initially clean monoclinic HfO2(-111) with 3.1 O atoms per nm² replaced by S, reaction O(surface) + H2S(g) → S(surface) + H2O(g), cell area 1.31 nm² by (RPA+rSE)@PBEsol//r2SCAN+rVV10 (remark: not checked against measurements; rSE may overbind here) → mean reaction energy (from zero up to this coverage) 0.09 eV